[TASK] B_Si defect near the polar-face SiO₂/4H-SiC interface, 1.5 Å into the amorphous SiO2 from interface 2, the C face, (000-1), of 4H-SiC against SiO2, at a site bonded to 1 C + 3 O (remark: one site in one model; one charge is only metastable; the same calculation in HSE06 missed its lab check): (+1/0) charge transition level above the VBM of 4H-SiC = -0.53 eV